Simulation summary

According to GGA-PBEsol, rhombohedral Re2Ba6N6O in No. 148 (biaxially strained by -0.8% in the (0001) plane) (remark: doubtful) has a net magnetic moment of 0.1 μB per atom.
At the BEEF-vdW level, NpGe3 in P4/mmm shows a net magnetic moment of 0.0 μB per atom.
At the HSE06 hybrid DFT level, trigonal Re2MnO8 in No. 164 (biaxially strained by +0.5% in the (0001) plane) (remark: not the ground state) shows a net magnetic moment of 0.5 μB per atom.
According to GGA-PBEsol, CsCrTe2 in R3m (-1% biaxial strain in the (0001) plane) has a net magnetic moment of 0.8 μB per atom.
At the GGA-PBEsol level, Ru13Sn3 in Pm-3m shows a net magnetic moment of 0.4 μB per atom.
According to rMS-RPBEl, tetragonal GaCoGe in No. 129 has a net magnetic moment of 0.2 μB per atom.
According to GGA-PBEsol, tetragonal CoNb3 in No. 123 has a net magnetic moment of 0.2 μB per atom.
At the HSE06 hybrid DFT level, trigonal ReMoTiS6 in No. 156 shows a net magnetic moment of 0.0 μB per atom.
At the r2SCAN meta-GGA level, Mn4FePt3 in Pmmm shows a net magnetic moment of 2.4 μB per atom.
According to HSE06 hybrid DFT, Mo3InO9 in P6mm (+3.6% uniaxial strain along [0001], other dimensions held) has a net magnetic moment of 0.1 μB per atom.
At the WC level, orthorhombic Bi2FeCoO8 in No. 65 (remark: doubtful: the result may owe much to the strain of another method's geometry) shows a net magnetic moment of 0.4 μB per atom.
According to GGA-PBEsol, tetragonal In3Co2Mn in No. 123 has a net magnetic moment of 0.4 μB per atom.